GGA-PBEsol run on wurtzite GaN with Mg on 12.5% of the cation sites and Mo on 4.17% of the cation sites, stress-free, one quasi-random Ga40Mg6Mo2N48 cell, uniform polarization reversal through the layered hexagonal structure (remark: the same calculation in r2SCAN+rVV10 missed its lab check; real films switch at far lower fields) finished: intrinsic coercive field from the path's steepest slope (forward) = 28.6 MV/cm, intrinsic coercive field from the path's steepest slope (backward) = 29.1 MV/cm